When Si on Al's site in alpha-Al2O3 in R-3c (net spin 1 μB at charge 0 and 0 μB at charge -1, in a metastable form at charge -1) is calculated with DD-r2SCAN (remark: one charge is never the lowest (negative U); such values missed their lab check), the vertical PL energy, conduction band electron captured by the defect at q = 0 is 0.12 eV, the vertical excitation energy from the defect level to the CBM, initial charge state -1 is 3.98 eV, the vertical PL energy, valence band hole captured by the defect at q = -1 is 6.17 eV and the vertical valence-band-to-defect transition energy, initial charge 0 is 10.03 eV.

When a F substitutional on O in sinoite (disilicon dinitride oxide) (net spin moment: 1 μB for charge 0, 0 μB for charge -1, metastable defect configuration for charge 0) is calculated with HISS (remark: one charge is never the lowest (negative U); it has rearranged away from the named sites; such values missed their lab check), the vertical PL energy, conduction band electron captured by the defect at q = 0 is 0.37 eV, the vertical excitation energy from the defect level to the CBM, initial charge state -1 is 6.16 eV, the vertical PL energy, valence band hole captured by the defect at q = -1 is 1.27 eV and the vertical valence-band-to-defect transition energy, initial charge 0 is 7.06 eV.

When N at an interstitial site in monoclinic zirconium dioxide in No. 14 (net spin moment: 1 μB for charge 0, 0 μB for charge -1, metastable defect configuration for charge 0) is calculated with r2SCAN (remark: one charge is never the lowest (negative U); the host also self-traps holes; such energies were too low in their lab check), the vertical PL energy, valence band hole captured by the defect at q = -1 is 0.46 eV and the vertical valence-band-to-defect transition energy, initial charge 0 is 3.17 eV.

When a Pb substitutional on Mg in magnesium oxide (MgO) in No. 225 (M_tot = 1 μ_B at q = +1, M_tot = 0 μ_B at q = 0) is calculated with DD-r2SCAN (remark: such values missed their lab check), the vertical PL energy, conduction band electron captured by the defect at q = +1 is 3.08 eV, the vertical excitation energy from the defect level to the CBM, initial charge state 0 is 5.65 eV, the vertical PL energy, valence band hole captured by the defect at q = 0 is 2.97 eV and the vertical valence-band-to-defect transition energy, initial charge +1 is 5.55 eV.

When Ti on B's site in cubic BAs in F-43m (net spin 0 μB at charge +1 and 1 μB at charge 0, in a metastable form at charge 0) is calculated with HISS (remark: it has rearranged away from the named sites; such values missed their lab check), the vertical PL energy, conduction band electron captured by the defect at q = +1 is 1.29 eV, the vertical excitation energy from the defect level to the CBM, initial charge state 0 is 1.55 eV, the vertical PL energy, valence band hole captured by the defect at q = 0 is 0.60 eV and the vertical valence-band-to-defect transition energy, initial charge +1 is 0.86 eV.

We ran HSE06 on an Os substitutional on Zn in wurtzite zinc oxide in No. 186 (M_tot = 1 μ_B at q = +3, M_tot = 0 μ_B at q = +2) (remark: such energies were too low in their lab check) and found that its vertical PL energy, conduction band electron captured by the defect at q = +3 is 0.68 eV, its vertical excitation energy from the defect level to the CBM, initial charge state +2 is 2.39 eV, its vertical PL energy, valence band hole captured by the defect at q = +2 is 0.16 eV and its vertical valence-band-to-defect transition energy, initial charge +3 is 1.86 eV.

When antisite Al on the As sublattice in cubic aluminum arsenide (M_tot = 2 μ_B at q = +2, M_tot = 3 μ_B at q = +1) is calculated with r2SCAN (remark: one charge is never the lowest (negative U); one charge would lose its carrier to a band; such energies were too low in their lab check), the vertical PL energy, conduction band electron captured by the defect at q = +2 is 1.46 eV and the vertical valence-band-to-defect transition energy, initial charge +2 is 0.35 eV.

When N at an interstitial site in ordered Hf0.5Zr0.5O2 in No. 7 (net spin moment: 1 μB for charge +4, 0 μB for charge +3, metastable defect configuration for charge +4) is calculated with HSE06 (remark: one charge is never the lowest (negative U); such energies were too low in their lab check), the vertical PL energy, conduction band electron captured by the defect at q = +4 is 4.18 eV.

When the Li–Al complex (Li_Zn–Al_Zn) in IGZO (InGaZnO4) in No. 10 (ordered-cation model, N↑ − N↓ equivalent to 1 μB at q = +1 and 0 μB at q = 0) is calculated with DD-r2SCAN (remark: such values missed their lab check), the vertical PL energy, conduction band electron captured by the defect at q = +1 is 1.61 eV and the vertical valence-band-to-defect transition energy, initial charge +1 is 2.48 eV.

When the vacancy–Mg complex (V_Ga–Mg_Ga) in monoclinic gallium(III) oxide (Ga sites with 4 O ligands, mean bond length 1.84 Å, and 6 O ligands, mean bond length 2.00 Å, net spin moment 2 μB when the charge is -2 and 1 μB when it is -3, metastable geometry at charge -3) is calculated with HISS (remark: the pair isn't bound at some charges; the host also self-traps holes; its two charges lie on unlike sites; such values missed their lab check), the vertical PL energy, valence band hole captured by the defect at q = -3 is 1.91 eV and the vertical valence-band-to-defect transition energy, initial charge -2 is 4.74 eV.

We ran r2SCAN on Ir on Ga's site in zinc-blende GaAs in F-43m (net spin 1 μB at charge +1 and 2 μB at charge 0) (remark: the spin is unsure; such energies were too low in their lab check) and found that its vertical PL energy, conduction band electron captured by the defect at q = +1 is 0.41 eV, its vertical excitation energy from the defect level to the CBM, initial charge state 0 is 0.64 eV, its vertical PL energy, valence band hole captured by the defect at q = 0 is 0.31 eV and its vertical valence-band-to-defect transition energy, initial charge +1 is 0.55 eV.

We ran HISS on a N substitutional on O in hexagonal germania (M_tot = 2 μ_B at q = +1, M_tot = 1 μ_B at q = 0) (remark: the same atoms are lower as another defect; such values missed their lab check) and found that its vertical PL energy, conduction band electron captured by the defect at q = +1 is 2.96 eV, its vertical excitation energy from the defect level to the CBM, initial charge state 0 is 6.35 eV, its vertical PL energy, valence band hole captured by the defect at q = 0 is 0.56 eV and its vertical valence-band-to-defect transition energy, initial charge +1 is 3.95 eV.